With HSE06@PBE, we obtain for GeZrO4 (space group P21/m, monoclinic) (+2% uniaxial deformation along [010]) a calculated minimum direct band gap of 5.796 eV.